crystal	system	theory	remark	reaction energy with each species adsorbed separately [eV]
Al–acac cleavage in Al(N(CH$_{3}$)$_{2}$)2(acac)* yielding Al(N(CH$_{3}$)$_{2}$)2* + acac* on the Al/Sc-terminated Al$_{3}$Sc(111) slab	acac: acetylacetonate	RPBE//rev-vdW-DF2	this method puts whole depositions too far uphill	-0.65